{"compound": "bixbyite Sc2O3", "system": "F-N pair (F_O–N_O), charge state 0, C1 symmetry", "method": "HSE06 at r2SCAN's lattice", "mean distance from N to 4 Sc neighbours (for the defect's N) [Å]": 2.072, "mean distance from F to 2 Sc neighbours (for the defect's F) [Å]": 2.172}